- the reaction CH3CH2I* → C2H5* + I* on Ru(0001) precovered with 1.3 cod per nm², 1.59 nm² cell, cod: 1,5-cyclooctadiene: harmonic transition-state theory on r2SCAN+rVV10//rev-vdW-DF2 (remark: the same calculation in rev-vdW-DF2 missed its lab check on clean surfaces' barriers; any barrier to entering the layer is left out; further bonds break past the saddle) log10(s_r) at 300 °C, with s_r the reactive sticking coefficient without blocking by the layer 0.0
- decomposition of surface-bound (CH3)2NNH2 to surface-bound CH3N(CH2)NH2 and H on Mo(110) with 2.9 coadsorbed (CH3)3CN per nm², 1.75 nm² cell: harmonic transition-state theory on RPBE//rev-vdW-DF2 (remark: any barrier to entering the layer is left out; may be too fast, as any rise to the separated fragments isn't counted) log10(s_r) at 300 °C, with s_r the reactive sticking coefficient without blocking by the layer -22.7
- reaction of 1,3-cyclohexadiene (chd*) to cyclo[CH2CHCHCHCHCH]* + H* on CH2CHCH2-covered Ir(111) with 2.9 CH2CHCH2 per nm², 1.03 nm² cell, chd: 1,3-cyclohexadiene: harmonic transition-state theory on r2SCAN+rVV10//rev-vdW-DF2 (remark: the same calculation in rev-vdW-DF2 missed its lab check on clean surfaces' barriers; the layer rearranges into a higher form than its reference, and a lower one may exist; any barrier to entering the layer is left out; may be too fast, as any rise to the separated fragments isn't counted) log10(s_r) at 300 °C, with s_r the reactive sticking coefficient without blocking by the layer 0.0
- H loss from SiH2I2* to form SiHI2* and H* on the Si-terminated (111) facet of C54-type TiSi2 already bearing 10.3 Cl adatoms per nm², 1.36 nm² cell: harmonic transition-state theory on rev-vdW-DF2 (remark: this method missed its lab check on clean surfaces' barriers; the layer has a lower arrangement that the search missed; the surface itself rearranges; counts from the reactant's rearranged layer; may include a further rebuilding of the surface; the barrier may be too low, as DFT didn't follow the whole path) log10(s_r) at 300 °C, with s_r the reactive sticking coefficient without blocking by the layer -12.9
- NbCl5* → NbCl4* + Cl* on NbSi2(10-12), Si-terminated, 3.3 N(CH3)2 nm⁻² precoverage, 1.53 nm² cell: harmonic transition-state theory on r2SCAN+rVV10//rev-vdW-DF2 (remark: the same calculation in rev-vdW-DF2 missed its lab check on clean surfaces' barriers; the saddle has no imaginary mode on a rigid slab; the surface itself rearranges; the layer rearranges into a higher form than its reference, and a lower one may exist; the search may have missed a lower arrangement of the layer; may be too fast, as any rise to the separated fragments isn't counted) log10(s_r) at 300 °C, with s_r the reactive sticking coefficient without blocking by the layer 0.0
- the reaction MoBr4* → MoBr3* + Br* on Si-terminated Mo3Si(110) precovered with 7.4 Cl per nm², 1.35 nm² cell: harmonic transition-state theory on optB88-vdW//rev-vdW-DF2 (remark: the same calculation in rev-vdW-DF2 missed its lab check on clean surfaces' barriers; the layer rearranges into a higher form than its reference, and a lower one may exist; any barrier to entering the layer is left out; may be too fast, as any rise to the separated fragments isn't counted) log10(s_r) at 300 °C, with s_r the reactive sticking coefficient without blocking by the layer -0.8
- reaction Cu(dmap)2* → Cu(CH3N(CH3)CH2CH(CH2)O)(dmap)* + H* on Al-terminated θ-CuAl2(001) precovered with 21.9 Cu per nm², 1.83 nm² cell, dmap: 1-dimethylamino-2-propoxide: harmonic transition-state theory on RPBE//rev-vdW-DF2 (remark: the layer has a lower arrangement that the search missed; the surface itself rearranges; the layer is metastable; may be too fast, as any rise to the separated fragments isn't counted) log10 of the probability of reaction per surface impingement from the gas at 300 °C -6.9
- elementary step WO2Cl2* → WOCl2* + O* on tetragonal WSi2(112) (Si termination) with N(CH3)2 pre-adsorbed at 4.0 per nm², 1.24 nm² cell: harmonic transition-state theory on r2SCAN+rVV10//rev-vdW-DF2 (remark: the same calculation in rev-vdW-DF2 missed its lab check on clean surfaces' barriers; the surface itself rearranges; the layer rearranges into a higher form than its reference, and a lower one may exist; any barrier to entering the layer is left out; may be too fast, as any rise to the separated fragments isn't counted) log10(s_r) at 300 °C, with s_r the reactive sticking coefficient without blocking by the layer 0.0
- the reaction Rh(cod)(Cp)* → Rh(cyclo[CCH2CH2CHCHCH2CH2CH])(Cp)* + H* on Rh(211) precovered with 11.2 H per nm², 1.78 nm² cell, cod: 1,5-cyclooctadiene: harmonic transition-state theory on optB88-vdW//rev-vdW-DF2 (remark: the same calculation in rev-vdW-DF2 missed its lab check on clean surfaces' barriers; the barrier may be too high, as the path starts above the reactants' lowest state; may be too fast, as any rise to the separated fragments isn't counted) log10(s_r) at 300 °C, with s_r the reactive sticking coefficient without blocking by the layer 0.0
- reaction NiCp2* → Ni(Cp)* + (Cp)* on Ni/Si-terminated NiSi(111) precovered with 2.6 H per nm², 1.54 nm² cell: harmonic transition-state theory on optB88-vdW//rev-vdW-DF2 (remark: the same calculation in rev-vdW-DF2 missed its lab check on clean surfaces' barriers; any barrier to entering the layer is left out; DFT didn't follow the whole path; may be too fast, as any rise to the separated fragments isn't counted) log10(s_r) at 300 °C, with s_r the reactive sticking coefficient without blocking by the layer -4.6